First-principles data

Calculations on body-centered cubic Ti with DFT (PBE) (remark: doubtful: the cell is unstable against strain in DFT) yield an elastic stiffness coefficient c11 of 92.04 GPa, an elastic stiffness coefficient c12 of 113.7 GPa and an elastic stiffness coefficient c44 of 40.94 GPa.

With GFN1-xTB (tight binding), we obtain for Ag₅FI₄ (I4/mmm) an elastic stiffness coefficient c11 of 61.65 GPa, an elastic stiffness coefficient c12 of 45.28 GPa, an elastic stiffness coefficient c13 of 32.25 GPa, an elastic stiffness coefficient c33 of 81.79 GPa and an elastic stiffness coefficient c44 of -2.56 GPa.

With PET-OMat-S (machine-learned potential), we obtain for Nb (Fm-3m) (remark: doubtful: the cell is unstable against strain in DFT) an elastic stiffness coefficient c11 of 0.59 GPa, an elastic stiffness coefficient c12 of 223.7 GPa and an elastic stiffness coefficient c44 of -42.16 GPa.

With PW91, we obtain for delta-HfH₂ (remark: doubtful: the cell is unstable against strain in DFT) an elastic stiffness coefficient c11 of 88.42 GPa, an elastic stiffness coefficient c12 of 177.2 GPa and an elastic stiffness coefficient c44 of -47.39 GPa.

With SevenNet-0 (machine-learned potential), we obtain for Pd₂Si (P6₃/mmc) an elastic stiffness coefficient c11 of 158.4 GPa, an elastic stiffness coefficient c12 of 265.6 GPa, an elastic stiffness coefficient c13 of 139.4 GPa, an elastic stiffness coefficient c33 of 232.6 GPa and an elastic stiffness coefficient c44 of 35.93 GPa.

With SevenNet-l3i5 (machine-learned potential), we obtain for MgFeO₂ (P4/mmm) an elastic stiffness coefficient c11 of 255.7 GPa, an elastic stiffness coefficient c12 of 158.0 GPa, an elastic stiffness coefficient c13 of -6.94 GPa, an elastic stiffness coefficient c33 of 217.8 GPa and an elastic stiffness coefficient c44 of -13.66 GPa.

With DFT (PBEsol), we obtain for Bi2O2S (I4/mmm) (on the lattice of Bi2O2Se) an elastic stiffness coefficient c11 of 149.4 GPa, an elastic stiffness coefficient c12 of 61.35 GPa, an elastic stiffness coefficient c13 of 31.51 GPa, an elastic stiffness coefficient c33 of 119.5 GPa and an elastic stiffness coefficient c44 of -12.17 GPa.

Calculations on CuInSe₂ (P6₃/mmc) with SevenNet-0 (machine-learned potential) yield an elastic stiffness coefficient c11 of 39.08 GPa, an elastic stiffness coefficient c12 of 25.20 GPa, an elastic stiffness coefficient c13 of 33.69 GPa, an elastic stiffness coefficient c33 of 160.2 GPa and an elastic stiffness coefficient c44 of -3.43 GPa.

With CHGNet 0.3.0 (machine-learned potential), we obtain for In6CrO12 (R-3) an elastic stiffness coefficient c11 of 131.9 GPa, an elastic stiffness coefficient c12 of 126.7 GPa, an elastic stiffness coefficient c13 of 88.90 GPa, an elastic stiffness coefficient c33 of 161.6 GPa and an elastic stiffness coefficient c44 of 37.20 GPa.

Calculations on CuO (Fm-3m) with MACE-MPA-0 (machine-learned potential) yield an elastic stiffness coefficient c11 of 170.7 GPa, an elastic stiffness coefficient c12 of 173.7 GPa and an elastic stiffness coefficient c44 of 48.45 GPa.

Calculations on La₂YScO₆ (P3m1) with MACE-MPA-0 (machine-learned potential) yield an elastic stiffness coefficient c11 of 141.5 GPa, an elastic stiffness coefficient c12 of 167.2 GPa, an elastic stiffness coefficient c13 of 78.90 GPa, an elastic stiffness coefficient c33 of 136.3 GPa and an elastic stiffness coefficient c44 of 30.61 GPa.

Calculations on Sr₂TiRuO₆ (I4/m) with MACE-MPA-0 (machine-learned potential) yield an elastic stiffness coefficient c11 of 236.1 GPa, an elastic stiffness coefficient c12 of 107.2 GPa, an elastic stiffness coefficient c13 of 117.5 GPa, an elastic stiffness coefficient c33 of 257.5 GPa and an elastic stiffness coefficient c44 of -48.33 GPa.

Calculations on Cu₂Ag₄GaSi (R-3m) with SevenNet-l3i5 (machine-learned potential) yield an elastic stiffness coefficient c11 of 134.4 GPa, an elastic stiffness coefficient c12 of 104.0 GPa, an elastic stiffness coefficient c13 of 87.25 GPa, an elastic stiffness coefficient c33 of 148.6 GPa and an elastic stiffness coefficient c44 of 5.81 GPa.

Calculations on Na₂SnWO₆ (R-3) with PET-OMAD-S (machine-learned potential) yield an elastic stiffness coefficient c11 of 248.4 GPa, an elastic stiffness coefficient c12 of 91.88 GPa, an elastic stiffness coefficient c13 of 87.66 GPa, an elastic stiffness coefficient c33 of 223.5 GPa and an elastic stiffness coefficient c44 of 0.69 GPa.

Calculations on HfZrVGeO₈ (I-4) with MACE-MPA-0 (machine-learned potential) yield an elastic stiffness coefficient c11 of 312.7 GPa, an elastic stiffness coefficient c12 of 186.7 GPa, an elastic stiffness coefficient c13 of 116.3 GPa, an elastic stiffness coefficient c33 of 293.3 GPa and an elastic stiffness coefficient c44 of 26.56 GPa.

Calculations on BaNiSe₂ (R-3m) with SevenNet-l3i5 (machine-learned potential) yield an elastic stiffness coefficient c11 of 20.45 GPa, an elastic stiffness coefficient c12 of 120.4 GPa, an elastic stiffness coefficient c13 of 50.26 GPa, an elastic stiffness coefficient c33 of 72.01 GPa and an elastic stiffness coefficient c44 of 20.68 GPa.

Calculations on Na₂O (Pn-3m) with DFT (PBE) yield an elastic stiffness coefficient c11 of 25.41 GPa, an elastic stiffness coefficient c12 of 29.17 GPa and an elastic stiffness coefficient c44 of 15.07 GPa.

Calculations on AgCu₂Ni (F-43m) with EAM (force field) yield an elastic stiffness coefficient c11 of 144.8 GPa, an elastic stiffness coefficient c12 of 145.6 GPa and an elastic stiffness coefficient c44 of 72.78 GPa.

With PET-OMat-S (machine-learned potential), we obtain for B2 RuTa (Pm-3m) (remark: doubtful: the cell is unstable against strain in DFT) an elastic stiffness coefficient c11 of 218.1 GPa, an elastic stiffness coefficient c12 of 262.6 GPa and an elastic stiffness coefficient c44 of 59.55 GPa.

Calculations on TaNiIn₂ (I4/mmm) with SevenNet-l3i5 (machine-learned potential) yield an elastic stiffness coefficient c11 of 122.0 GPa, an elastic stiffness coefficient c12 of 157.0 GPa, an elastic stiffness coefficient c13 of 100.8 GPa, an elastic stiffness coefficient c33 of 182.6 GPa and an elastic stiffness coefficient c44 of 30.21 GPa.

Calculations on Fe (Fm-3m) with DFT (PBEsol) (remark: doubtful) yield an elastic stiffness coefficient c11 of 454.2 GPa, an elastic stiffness coefficient c12 of 222.7 GPa, a largest local magnetic moment (spin contribution) of 0.414 μB, a polycrystalline Poisson's ratio ν (Hill average) of 0.240 and an isotropic aggregate VP of 7.669 km s⁻¹. Measurements on Fe (Im-3m) find a longitudinal speed of sound of 5960 m/s. Measurements on Fe (α) find a Poisson's ratio of 0.29 (298 K, isotropic solid). Measurements on Fe (γ (fcc), Fm-3m) find an ordered moment of 0.7 μB (for Fe, approximate, metastable γ-Fe at low temperature).

With EAM (force field), we obtain for TiTaNi₃Al₃ (R3m) an elastic stiffness coefficient c11 of 116.3 GPa, an elastic stiffness coefficient c12 of 90.19 GPa, an elastic stiffness coefficient c13 of 42.92 GPa, an elastic stiffness coefficient c33 of 201.9 GPa and an elastic stiffness coefficient c44 of 2.34 GPa.

Calculations on InNbO2 (R-3m) with MACE-MPA-0 (machine-learned potential) yield an elastic stiffness coefficient c11 of 144.3 GPa, an elastic stiffness coefficient c12 of 84.55 GPa, an elastic stiffness coefficient c13 of 20.25 GPa, an elastic stiffness coefficient c33 of 83.96 GPa and an elastic stiffness coefficient c44 of -7.46 GPa.

With SevenNet-0 (machine-learned potential), we obtain for ScY₂O₄Cl (P4/mmm) an elastic stiffness coefficient c11 of 166.0 GPa, an elastic stiffness coefficient c12 of 67.14 GPa, an elastic stiffness coefficient c13 of 14.65 GPa, an elastic stiffness coefficient c33 of 101.0 GPa and an elastic stiffness coefficient c44 of -17.75 GPa.

With PET-OMat-S (machine-learned potential), we obtain for TiVHg (I4mm) an elastic stiffness coefficient c11 of 195.1 GPa, an elastic stiffness coefficient c12 of 57.16 GPa, an elastic stiffness coefficient c13 of 90.65 GPa, an elastic stiffness coefficient c33 of 157.5 GPa and an elastic stiffness coefficient c44 of -16.06 GPa.

With SevenNet-0 (machine-learned potential), we obtain for LiInIr₄O₈ (F-43m) an elastic stiffness coefficient c11 of 107.2 GPa, an elastic stiffness coefficient c12 of 113.3 GPa and an elastic stiffness coefficient c44 of 28.40 GPa.

Calculations on Pb₃HgTe₄ (R-3m) with PET-OMat-S (machine-learned potential) yield an elastic stiffness coefficient c11 of 28.96 GPa, an elastic stiffness coefficient c12 of 55.85 GPa, an elastic stiffness coefficient c13 of 31.13 GPa, an elastic stiffness coefficient c33 of 50.50 GPa and an elastic stiffness coefficient c44 of -22.24 GPa.

Calculations on TiO₂ (P4₂/nmc) with DFT (PBEsol) (remark: doubtful: the cell is unstable against strain in DFT) yield an elastic stiffness coefficient c11 of 289.0 GPa, an elastic stiffness coefficient c12 of 337.7 GPa, an elastic stiffness coefficient c13 of 65.74 GPa, an elastic stiffness coefficient c33 of 182.4 GPa and an elastic stiffness coefficient c44 of -168.3 GPa.

With PET-OMAD-S (machine-learned potential), we obtain for ScPS₄ (I-4) (remark: doubtful: it relaxed to a cell whose proportions differ from the given one's by over 8%) an elastic stiffness coefficient c11 of 42.24 GPa, an elastic stiffness coefficient c12 of 24.23 GPa, an elastic stiffness coefficient c13 of 11.84 GPa, an elastic stiffness coefficient c33 of 23.62 GPa and an elastic stiffness coefficient c44 of 13.07 GPa.

Calculations on Pb₃ZnTe₄ (R-3m) with PET-MAD-S 1.6 (machine-learned potential) yield an elastic stiffness coefficient c11 of 45.39 GPa, an elastic stiffness coefficient c12 of 45.03 GPa, an elastic stiffness coefficient c13 of 31.69 GPa, an elastic stiffness coefficient c33 of 68.47 GPa and an elastic stiffness coefficient c44 of 20.34 GPa.

With SevenNet-0 (machine-learned potential), we obtain for SrPdCdCu (F-43m) an elastic stiffness coefficient c11 of 77.57 GPa, an elastic stiffness coefficient c12 of 53.16 GPa and an elastic stiffness coefficient c44 of -184.3 GPa.

Calculations on Co2Ni (I4/mcm) with PET-OMat-S (machine-learned potential) yield an elastic stiffness coefficient c11 of 200.2 GPa, an elastic stiffness coefficient c12 of 221.1 GPa, an elastic stiffness coefficient c13 of 121.2 GPa, an elastic stiffness coefficient c33 of 307.9 GPa and an elastic stiffness coefficient c44 of 61.27 GPa.